Computed values

AuCdGaTe3 (Cm) by GAM → average volume per atom 35 A^3/atom